Computed values

Tl2EuTe2 (space group P-3m1) by DFT-r2SCAN (remark: the magnetic order is undecided) -> magnetization M 1.40 μ_B/atom
NaSbClF5 (space group P1) by r2SCAN+rVV10 -> magnetization M 0.00 μ_B/atom
CaTi(BO3)2 (space group P-31c) by DFT-r2SCAN -> magnetization M 0.00 μ_B/atom
KRu2Sc4Te (space group Cmcm) by DFT-PBE -> magnetization M 0.00 μ_B/atom
GaGe14O32V (space group Cm) by r2SCAN+rVV10 -> magnetization M 0.00 μ_B/atom
BrO3TiY (space group C2/m) by DFT-r2SCAN -> magnetization M 0.00 μ_B/atom
GaZrTe (space group I4/mmm) by r2SCAN+rVV10 -> magnetization M 0.00 μ_B/atom
InMgNi4Tm2 (space group Pmm2) by DFT-PBEsol (remark: 4f moments left out) -> magnetization M 0.00 μ_B/atom
N8Ti5Zr2 (space group C2/m) by DFT-r2SCAN -> magnetization M 0.00 μ_B/atom
Ir2Pt2Rh (space group I4/mmm) by DFT-r2SCAN -> magnetization M 0.18 μ_B/atom
Na3O4Sb (space group P2/c) by DFT-r2SCAN -> magnetization M 0.00 μ_B/atom
Ca3AlP3 (space group Pnma) by r2SCAN+rVV10 -> magnetization M 0.00 μ_B/atom
Ce4Li2N4Se3 (space group R-3m) by r2SCAN+rVV10 -> magnetization M 0.00 μ_B/atom
AuBe5-type Cu5Zr by r2SCAN+rVV10 -> magnetization M 0.00 μ_B/atom
LaO4RbTi (space group Pnma) by DFT-r2SCAN -> magnetization M 0.00 μ_B/atom
Al5C5Y2 (space group P-6m2) by DFT-r2SCAN -> magnetization M 0.00 μ_B/atom